DFT results

Q: What does r²SCAN+rVV10 on r²SCAN geometries give for an extra Ru atom in amorphous Zn2SiO4 (charge -1, Fermi level at mid-gap, mean over cells' lowest sites) (remark: not checked against measurements; a learned potential made the glass; charge or spin leaves the guest in some cells)?
A: The incorporation energy with respect to bulk Ru is 4.62 eV and the incorporation energy relative to an isolated Ru atom is -2.05 eV.

Task: estimate the r²SCAN on r²SCAN+rVV10 geometries result for one H2O molecule in AlN in non-crystalline form (lowest-energy site in one cell, centered 2.15 Å from the nearest atom of the pristine glass, shortest contact H–N 1.44 Å) (remark: not checked against measurements; a learned potential made the glass; for the intact gas, which may also react with the glass).
Answer: solution energy (relative to the free gas, negative if bound) 0.56 eV

Task: estimate the PBEsol on r²SCAN geometries result for Liᵢ in orthorhombic nickel monosilicide (NiSi) (Pnma) (remark: not checked against measurements).
Answer: E_sol(Li) vs. bulk Li 1.54 eV

Task: estimate the RPBE on r²SCAN geometries result for Co on B's site in NbB2 (P6/mmm) (remark: not checked against measurements).
Answer: heat of solution of cobalt (references: bulk Co and bulk B) 0.19 eV

Q: What does rev-vdW-DF2 on r²SCAN+rVV10 geometries give for one CO2 molecule in densified amorphous SiO2 (at one cell's lowest site, centred 3.02 Å from the nearest atom of the undisturbed glass, closest contact O to O 2.68 Å) (remark: not checked against measurements; the glass is a bond-switching model)?
A: The solution energy (relative to the free gas, negative if bound) is -0.15 eV.

Task: estimate the rev-vdW-DF2 on r²SCAN+rVV10 geometries result for one Xe atom in hydrogenated amorphous silicon-carbon alloy (a-SiC:H) with 42 at.% H (model composition Si₄₀C₄₄H₆₀) (lowest-energy site in one cell, centered 1.5 Å from the nearest atom of the pristine glass, shortest contact Xe–H 2.42 Å) (remark: not checked against measurements; the glass is a bond-switching model).
Answer: solution energy (relative to the free gas, negative if bound) 1.24 eV

Task: estimate the r²SCAN result for an excess Rh atom in non-crystalline W₃₉Si₂₃N₃₈ (atom relaxed after insertion at the largest voids, unweighted mean over sites) (remark: not checked against measurements; a learned potential made the glass; the glass settled further at some sites).
Answer: incorporation energy with respect to bulk Rh -0.24 eV

Task: estimate the r²SCAN result for Agᵢ in trigonal diniobium nitride (Nb₂N) (P3̄1m) (remark: not checked against measurements).
Answer: E_sol(Ag) vs. bulk Ag 6.68 eV

Task: estimate the PBEsol on rescaled r²SCAN geometries result for S trapped at a vacancy of Si in TiSi2 (Fddd) (S next to 5 Ti and 7 Si, including the vacancy's formation, S taken from S2 gas, removed Si referred to the pure element) (remark: not checked against measurements).
Answer: solution energy without ZPE correction -1.05 eV and energy of dissolution (r2SCAN ZPVE included) -1.02 eV

Q: What does HSE06 on r²SCAN geometries give for interstitial Na in a-SiCN:H with 39 at.% H (total cell charge 0, mean over cells of the lowest-energy site) (remark: not checked against measurements; the glass is a bond-switching model; charge or spin leaves the guest in some cells; the glass settled further in some cells)?
A: The incorporation energy relative to an isolated Na atom is -0.31 eV.

Q: What does r²SCAN+rVV10 give for one He atom in sp²-bonded a-BN (lowest-energy site in one cell, centered 3.08 Å from the nearest atom of the pristine glass, shortest contact He–B 3.08 Å) (remark: not checked against measurements; the glass is a bond-switching model)?
A: The solution energy (relative to the free gas, negative if bound) is -0.06 eV and the zero-point energy correction to the solution energy is 0.01 eV.

Q: What does PBEsol on r²SCAN geometries give for Ru on Ta's site in Ta (P42/mnm) (the lowest of the inequivalent sites) (remark: not checked against measurements)?
A: The E_sol(Ru) vs. bulk Ru is -0.95 eV.

Task: estimate the r²SCAN result for an excess Zr atom in non-crystalline Ru₅₀Ta₅₀ (atom relaxed after insertion at the largest voids, unweighted mean over sites) (remark: not checked against measurements; a learned potential made the glass).
Answer: incorporation energy with respect to bulk Zr 0.40 eV

Task: estimate the r²SCAN result for Na on Si's site in MoSi2 (I4/mmm) (rich limits set by the pure elements or spontaneous vacancies, ignoring other compounds) (remark: not checked against measurements; may not be converged with the cell's size).
Answer: dissolution energy of Na from bulk Na (Mo-rich) 2.66 eV and dissolution energy of Na from bulk Na (Si-rich) 3.36 eV

Task: estimate the RPBE on rescaled r²SCAN geometries result for the V_Pt–C complex in cubic platinum dialuminide (PtAl₂) (Fm3̄m) (C coordinated by 8 Al, vacancy formation energy included, referenced to diamond and elemental Pt) (remark: not checked against measurements).
Answer: solution energy without ZPE correction 3.72 eV

Task: estimate the rev-vdW-DF2 on r²SCAN+rVV10 geometries result for one Ar atom in C₉₆H₅₄ model of a-C:H at 36 at% H (lowest-energy site in one cell, centered 2.64 Å from the nearest atom of the pristine glass, shortest contact Ar–H 2.68 Å) (remark: not checked against measurements; the glass is a bond-switching model).
Answer: solution energy (relative to the free gas, negative if bound) -0.24 eV

Q: What does RPBE on r²SCAN geometries give for Cu_{P} in hexagonal molybdenum phosphide (MoP) (P6̄m2) (element-rich limits at μ_i = μ_i(pure element) or where a vacancy formation energy reaches zero, other compounds neglected) (remark: not checked against measurements)?
A: The dissolution energy of Cu from bulk Cu (Mo-rich) is 1.17 eV and the dissolution energy of Cu from bulk Cu (P-rich) is 2.43 eV.

Q: What does PBE0-D3(BJ) on r²SCAN+rVV10 geometries give for one H2 molecule in organosilicate glass (SiCOH) with CH2 as a quarter of its bridges (modelled as Si32C16O48H32) (at one cell's lowest site, centred 2.84 Å from the nearest atom of the undisturbed glass, closest contact H to H 2.79 Å) (remark: not checked against measurements; the glass is a bond-switching model)?
A: The solution energy (relative to the free gas, negative if bound) is -0.12 eV.

Task: estimate the optB86b-vdW on r²SCAN geometries result for Ga_{Al} in tetragonal copper dialuminide (CuAl₂) (I4/mcm) (element-rich limits at μ_i = μ_i(pure element) or where a vacancy formation energy reaches zero, other compounds neglected) (remark: not checked against measurements).
Answer: dissolution energy of Ga from bulk Ga (Cu-rich) -0.07 eV and dissolution energy of Ga from bulk Ga (Al-rich) 0.17 eV

Q: What does r²SCAN+rVV10 give for one Ar atom in Si₄O₅N₂ in non-crystalline form (lowest-energy site in one cell, centered 3.15 Å from the nearest atom of the pristine glass, shortest contact Ar–O 3.17 Å) (remark: not checked against measurements; a learned potential made the glass)?
A: The solution energy (relative to the free gas, negative if bound) is -0.27 eV and the zero-point energy correction to the solution energy is 0.01 eV.

Q: What does PBEsol on rescaled r²SCAN geometries give for one iodine atom captured by a single vacancy in cubic metallic rhodium (Rh) (Fm3̄m) (I coordination: 12 Rh, incl. E_f(vacancy), I source: I2 gas) (remark: not checked against measurements)?
A: The solution energy without ZPE correction is 2.17 eV and the energy of dissolution (r2SCAN ZPVE included) is 2.19 eV.

Q: What does rev-vdW-DF2 on r²SCAN+rVV10 geometries give for one N2 molecule in amorphous SiO₂ (OH/Si = 1/6, modeled as Si₃₆O₇₅H₆) (lowest-energy site in one cell, centered 3.08 Å from the nearest atom of the pristine glass, shortest contact N–H 2.91 Å) (remark: not checked against measurements; the glass is a bond-switching model)?
A: The solution energy (relative to the free gas, negative if bound) is -0.21 eV.

Task: estimate the HSE06 on r²SCAN geometries result for an extra Co atom in borosilicate glass with four B to 15 Si (charge state +2, E_F at midgap, averaged over the lowest-energy site of each cell) (remark: not checked against measurements; the glass is a bond-switching model).
Answer: incorporation energy relative to an isolated Co atom -0.69 eV

Q: What does PBEsol on rescaled r²SCAN geometries give for Iᵢ in cubic scandium trialuminide (Al₃Sc) (Pm3̄m) (most stable site, I takes a site of Al and pushes that atom out, I next to 10 Al and 4 Sc, host Al displaced off the lattice sites, I taken from HI with release of H2) (remark: not checked against measurements; the small cell strains the interstitial, raising its energy)?
A: The solution energy without ZPE correction is 5.25 eV and the energy of dissolution (r2SCAN ZPVE included) is 5.26 eV.

Q: What does optB86b-vdW on r²SCAN geometries give for Ruᵢ in hexagonal Ti₂AlN (P6₃/mmc) (remark: not checked against measurements)?
A: The E_sol(Ru) vs. bulk Ru is 1.61 eV.

Q: What does r²SCAN+rVV10 on r²SCAN geometries give for an extra Al atom in amorphous sp²-bonded BN (charge +3, Fermi level at mid-gap, mean over cells' lowest sites) (remark: not checked against measurements; the glass is a bond-switching model; the glass settled further in some cells)?
A: The incorporation energy with respect to bulk Al is 0.62 eV and the incorporation energy relative to an isolated Al atom is -3.11 eV.

Task: estimate the rev-vdW-DF2 on r²SCAN+rVV10 geometries result for one HCl molecule in PSG with a cation fraction P/(P + Si) of 1/9 (model Si₃₂P₄O₇₄) (lowest-energy site in one cell, centered 3.03 Å from the nearest atom of the pristine glass, shortest contact H–O 1.78 Å) (remark: not checked against measurements; the glass is a bond-switching model; for the intact gas, which may also react with the glass).
Answer: solution energy (relative to the free gas, negative if bound) -0.43 eV

Q: What does r²SCAN+rVV10 on r²SCAN geometries give for La interstitial in amorphous SiBCN with an H content of 8% (charge state +3, E_F at midgap, averaged over the lowest-energy site of each cell) (remark: not checked against measurements; the glass is a bond-switching model; the guest binds to a flaw of the glass in some cells; the glass settled further in some cells)?
A: The incorporation energy with respect to bulk La is -2.13 eV and the incorporation energy relative to an isolated La atom is -6.35 eV.

Q: What does PBEsol on rescaled r²SCAN geometries give for the V_Al–N complex in cubic OsAl (Pm3̄m) (2 Al and 3 Os neighbouring N, after migration of one Os from its own sublattice to that of Al, energy to create the vacancy included, N supplied by N₂ gas, Al removed to a pure Al reservoir) (remark: not checked against measurements)?
A: The solution energy without ZPE correction is 3.26 eV and the energy of dissolution (r2SCAN ZPVE included) is 3.30 eV.

Task: estimate the PBE0-D3(BJ) on r²SCAN+rVV10 geometries result for one HF molecule in FSG (SiOF) with 7 at.% F (modeled as Si₃₆F₈O₆₈) (lowest-energy site in one cell, centered 2.65 Å from the nearest atom of the pristine glass, shortest contact H–O 1.71 Å) (remark: not checked against measurements; the glass is a bond-switching model).
Answer: solution energy (relative to the free gas, negative if bound) -0.40 eV

Q: What does PBEsol on r²SCAN geometries give for Mn_{Zr} in cubic zirconium mononitride (ZrN) (Fm3̄m) (element-rich limits at μ_i = μ_i(pure element) or where a vacancy formation energy reaches zero, other compounds neglected) (remark: not checked against measurements)?
A: The dissolution energy of Mn from bulk Mn (Zr-rich) is 3.21 eV and the dissolution energy of Mn from bulk Mn (N-rich) is 0.24 eV.

Q: What does r²SCAN give for an excess Ru atom in non-crystalline Si₃N₄ (charge state +4, E_F at midgap, averaged over the lowest-energy site of each cell) (remark: not checked against measurements; a learned potential made the glass; charge or spin leaves the guest in some cells; the guest binds to a flaw of the glass in some cells)?
A: The incorporation energy with respect to bulk Ru is 8.56 eV and the incorporation energy relative to an isolated Ru atom is 2.29 eV.